Calculated properties

Calculations on an O atom (bonded to 2 Hf at 1.95 to 1.96 Å with an angle of 141°; 4.5 Å into the amorphous HfO2 from the electrode's outer plane) in a stack of amorphous HfO2 sandwiched between TiN(001) electrodes with 5.2 additional O atoms/nm² with r2SCAN ΔSCF (remark: atoms' shifts narrowly missed their lab check; one small model of the interface; the stack has a lower, rebuilt form; the shift's zero is unsure by a few tenths of an eV) yield a core-level O 1s binding-energy shift (relative to the mean line 3 to 5.5 Å from the metal in the amorphous HfO2) of -0.61 eV.
With LAK ΔSCF on r2SCAN geometries, we obtain for an O atom (bonded to 1 Al at 1.80 Å, 1 W at 2.01 Å and 1 Zr at 2.20 Å; bonded to the added Al; 1.9 Å into the orthorhombic Hf0.5Zr0.5O2 from the electrode's outer plane that the polarization points towards) at Al on Zr's site (3.1 Å into the orthorhombic Hf0.5Zr0.5O2 from the electrode's outer plane that the polarization points towards) in a stack of metal–insulator–metal stack of o-Hf0.5Zr0.5O2 and two W(001) contacts, enriched in oxygen by 6.0 atoms per nm² (remark: atoms' shifts narrowly missed their lab check; one small model of the interface; the stack has a lower, rebuilt form) a core-level O 1s binding-energy shift (relative to the same atom without the defect) of -0.70 eV.
Calculations on an O atom (neighbours Ga at 1.88 Å (which has 4 O), Ga at 1.91 Å (6 O), Zn at 1.94 Å (4 O); 2.53 Å from the defect) at interstitial H (charge -1; as H on metal; nearest metals Ga at 1.5 Å, Ga at 2.0 Å, Ga at 3.2 Å, Zn at 3.3 Å and Ga at 3.6 Å) in amorphous Ga-Zn oxide (Ga:Zn = 5:1) with r2SCAN ΔSCF (remark: not checked against measurements; a learned potential made the glass; usually not the lowest form at this charge; includes a lasting rearrangement of the glass; without the cell's charged background, about 0.2 eV higher per unit of positive charge) yield a core-level O 1s binding-energy shift (relative to its element's mean in the defect-free film) of -0.88 eV.
Calculations on an O atom (bonded to 3 Pt of the surface) of the adsorbed product of the step RuO4 → RuO3* + O* on adsorbate-free Pt (111) facet (surface coverage 0.94 nm⁻²) with r2SCAN ΔSCF on r2SCAN+rVV10 geometries (remark: not checked against measurements; the program warned about the relaxation's electronic state; the product may have lower forms) yield a core-level O 1s binding-energy shift (relative to O bonded to Ru in gaseous RuO4, after adding the adsorbate-free surface's work function) of -3.63 eV, an initial-state part of the O 1s shift (relative to O bonded to Ru in gaseous RuO4, after adding the adsorbate-free surface's work function) of 0.11 eV and a final-state (screening) part of the O 1s shift (relative to O bonded to Ru in gaseous RuO4, after adding the adsorbate-free surface's work function) of -3.74 eV.